In0.9375Ga0.0625As/In0.3125Al0.6875As0.75Sb0.25 on GaSb(001) by HSE06 with spin–orbit coupling → conduction band offset Ec(second layer) − Ec(first layer) 0.903 eV, valence band offset Ev(first layer) − Ev(second layer) -0.0395 eV, calculated energy gap of the first layer 0.241 eV, calculated energy gap of the second layer 1.10 eV